Calculated properties

According to PBEsol, Al2 Co1 Pt2 Ru1 Ti2 [C222, no. 21] (remark: doubtful: the cell and its end members may not have kept one structure) has an energy of mixing from TiCoPtAl and TiRuPtAl in the I-4m2 structure of 9.820 meV/atom.